First-principles data

Crystal	Case	Method	Remark	Bader charge of Ta (ground state) [e]	Bader charge of Ta (with the core hole, counting its charge) [e]	Range of the initial-state Ta 4f7/2 shifts over the like atoms (highest less lowest) [eV]
bare cubic TaN(100), distorted	surface Ta atom (bonded to 5 N, and to O of the adsorbate; 0.7 Å below the adsorbate-free surface's top heavy atom; one of 2 alike) beside intact adsorbed hexafluoroacetylacetone (enol), coverage 0.65 per nm²	r2SCAN on r2SCAN+rVV10 geometries	the thin slab distorts; the surface is metastable, as it has a lower form	1.97	1.47	0.06